{"compound": "ordered Mg0.2Zn0.8Se", "space_group": "I-4m2", "method": "r²SCAN+D4", "remark": "without LO-TO splitting", "ω_max(Γ) [1/cm]": 343}
{"compound": "BaNi", "space_group": "P63/mmc", "method": "SevenNet-0 (machine-learned potential)", "remark": "without LO-TO splitting", "ω_max(Γ) [1/cm]": 107}